Computed values

At the PBEsol on rescaled r2SCAN geometries level, cleavage through a sheet of V on Ti sites in the (100) plane of TiN (Fm-3m) (2.79 V per nm² or 1 per 4 primitive cells of the plane, neutral cell, cut between atomic planes 2.12 Å apart, with Ti and N outermost on both sides) (remark: not checked against measurements; may be of another magnetic state) shows a change in rigid work of separation per V atom relative to the pure crystal of 0.22 eV, a rigid-block cohesive strength estimated at the separation of maximum traction in r2SCAN of 34.8 GPa and a relative change in cohesive strength vs. the pure crystal (estimated at the r2SCAN peak-stress separation) of 3.9 %. According to RPBE on rescaled r2SCAN geometries, (0001) cleavage through a layer of substitutional V on Ru sites in hexagonal elemental ruthenium (P63/mmc, #194) (vanadium sheet concentration 3.95/nm², equivalent to 1 in every 4 primitive planar cells, neutral supercell, split at an interlayer distance of 2.13 Å) (remark: not checked against measurements; may be of another magnetic state) has a change in rigid work of separation per V atom relative to the pure crystal of 0.15 eV, a rigid-block cohesive strength estimated at the separation of maximum traction in r2SCAN of 34.8 GPa and a relative change in cohesive strength vs. the pure crystal (estimated at the r2SCAN peak-stress separation) of -0.2 %.